Mo-doped Σ3 (112)[11̄0] symmetric tilt grain boundary of fcc Cu, replacing Cu, 3.19 solute atoms per nm² / GGA-PBEsol (remark: the functionals differ on the solute's moment) / Mo impurity moment: 0.00 μ_B